{"compound": "TiOCl", "space_group": "Pmmn", "method": "HSE06", "magnitude of the largest Ti magnetic moment within atomic spheres [μ_B]": 0.68}
{"compound": "Lu-Tl compound Lu₅Tl₃", "space_group": "P6₃/mcm", "method": "r²SCAN", "Lu 5d partial density of states at the Fermi level per eV per Lu atom": 1.09, "Lu 4f partial density of states at the Fermi level per eV per Lu atom": 0.003, "Tl 6s partial density of states at the Fermi level per eV per Tl atom": 0.017, "Tl 6p partial density of states at the Fermi level per eV per Tl atom": 0.68}
{"compound": "α-Ce₃Al", "method": "r²SCAN", "Vzz(Al) [×10²¹ V/m²]": -0.29, "asymmetry parameter of the electric field gradient at Al": 0.00, "modulus of the aluminum nuclear quadrupole coupling e²Qq/h [MHz]": 1.04, "highest zero-field quadrupole resonance frequency of the Al nuclei [MHz]": 0.311}
{"compound": "Cd₂UF₈ (cadmium uranium fluoride)", "space_group": "I4̄2m", "method": "r2SCAN+U", "m*_DOS (electrons) [mₑ]": 12, "conduction band effective density of states Nc at 300 K [per cm³]": 1.1e+21, "CB1–CB2 separation within the CBM spin channel [eV]": 0.00, "absolute energy difference between the majority- and minority-spin conduction band edges [eV]": 0.50, "hole mass [mₑ]": 37, "hole DOS effective mass [mₑ]": 11}